Compound & Space group & System & Method & Remark & Result & experiment \\
\hline
germanium(IV) nitride & I-43d, #220 & - & PBEsol & doubtful & hole eff. mass (directional harmonic avg.) 1.492 m0 & - \\
Sr$_2$ScNbO$_6$ & P4/mmm, #123 & - & r2SCAN & doubtful & hole eff. mass (directional harmonic avg.) 1.463 m0 & - \\
LaLuAl$_2$O$_6$ & P4/mmm, #123 & - & PBE & doubtful & hole eff. mass (directional harmonic avg.) 0.879 m0 & - \\
tantalum(V) oxide & Cmmm, #65 & ε$_{biax}$ = -1.5% in the (010) plane & PBEsol & - & hole eff. mass (directional harmonic avg.) 2.027 m0; strain-induced change in total energy 10.56 meV per atom; mean in-plane normal stress in the tension-positive convention -8.439 GPa & - \\
silicon dioxide & Cc, #9 & - & r2SCAN & doubtful & hole eff. mass (directional harmonic avg.) 2.490 m0 & - \\
ordered W$_{0.5}$Mo$_{0.5}$Se$_{0.5}$Te$_{1.5}$ & P3m1, #156 & +1% biaxial strain parallel to (0001), zero out-of-plane strain & rev-vdW-DF2 & - & hole eff. mass (directional harmonic avg.) 1.355 m0; strain-induced change in total energy 2.390 meV per atom; mean in-plane normal stress in the tension-positive convention 1.647 GPa & - \\
CrOI & - & sheet & r2SCAN & not the ground state; doubtful & hole eff. mass (directional harmonic avg.) 0.660 m0 & - \\
hawleyite (cadmium(II) sulfide) & - & at p = 2 GPa & LDA & - & hole eff. mass (directional harmonic avg.) 0.281 m0 & CdS (wurtzite, P63mc) at ambient pressure: hole mass 0.8 m_e \\
BaCaHf2O6 & Pm & - & RPBE & - & hole eff. mass (directional harmonic avg.) 1.701 m0 & - \\
1T-hafnium disulphide & - & [1-100], [0001] shear strain component = +1.12% & PBE+D3(BJ) & - & hole eff. mass (directional harmonic avg.) 0.654 m0; strain-induced change in total energy 0.104 meV per atom; tangential stress 0.143 GPa & - \\
TiGe$_3$O$_8$ & C2/m, #12 & - & mBJ & - & hole eff. mass (directional harmonic avg.) 1.661 m0 & - \\
In$_4$BSc$_3$N$_8$ & P3m1, #156 & - & LDA & - & hole eff. mass (directional harmonic avg.) 0.499 m0 & - \\